First-principles data

Within HSE06 hybrid DFT, tetragonal CaIrRuGe₂ (#119) is found to have a bulk modulus B of 125 GPa.

Ba3CaTe4 (Cmmm) (+1% biaxial strain in the (001) plane) was studied in DFT (PBEsol), where its lowest ω_opt(Γ) (< 0 if imaginary) equals 42.04 cm⁻¹, its direction-averaged optical dielectric constant equals 6.416 and its zero-frequency electronic refractive index (directional average) equals 2.533.

Within HSE06 hybrid DFT, RbCdInBr6 (P312) is found to have a formation energy of -1.26 eV atom⁻¹.

Within sX-LDA, tetragonal Pb₂MnO₂Cl₂ (#139) is found to have a maximum spin magnetic moment on a single atom of 4.663 Bohr magnetons.

Within WC, tetragonal ordered CaSe₀.₈Te₀.₂ (#87) (under biaxial strain of -3% in the (001) plane, other dimensions fixed) is found to have a theoretical direct band gap of 2.179 eV.

Ti2S (P63/mmc) was studied in r2SCAN meta-GGA, where its lowest ω_opt(Γ) (< 0 if imaginary) equals 117.7 cm⁻¹.

Within DFT (PBEsol), Al2TaC3 (P-3m1) (-1% biaxial strain in the (10-10) plane) (remark: without LO-TO splitting) is found to have a highest Γ-point phonon frequency of 679 cm⁻¹.

Rb4H3Cl (Pm-3m) was studied in PET-OMAD-S (machine-learned potential), where its S-wave velocity of the polycrystalline material equals 1.825 km s⁻¹ and its Debye temperature (elastic) equals 192.8 K.

Within r2SCAN meta-GGA, orthorhombic TiNiGe (#62) (under uniaxial strain of -1% in the [010] direction) (remark: without LO-TO splitting) is found to have a highest Γ-point phonon frequency of 316 cm⁻¹.

Within HSE06 hybrid DFT, orthorhombic ordered ScPt₂Zn₀.₅Cd₀.₅ (#65) is found to have a formation energy of -1.08 eV atom⁻¹.

orthorhombic KRbZnSe₂ (#46) was studied in AM05, where its formation energy equals -1.00 eV atom⁻¹.

cubic Ag₃SeO₄F (#215) was studied in rSCAN, where its cell volume per atom equals 14.6 A^3/atom.

Within DFT (PBEsol), trigonal MgLuNi₂P₂ (#164) is found to have a c-axis resistivity–mean free path product of 42.97 10⁻¹⁶ Ω m².

orthorhombic K₂PtP₂ (#63) was studied in DFT (PBEsol), where its formation energy equals -0.53 eV atom⁻¹.

hexagonal La₂O₃ (#164) (+2.4% [0001]/[112̄0] shear strain) was studied in DFT (PBEsol), where its ΔE vs. the undeformed cell equals 1.857 meV atom⁻¹ and its tangential stress equals 1.558 GPa.

Within HSE06 hybrid DFT, rhombohedral Zn₂Si (#166) is found to have a theoretical energy gap of 0.00 eV.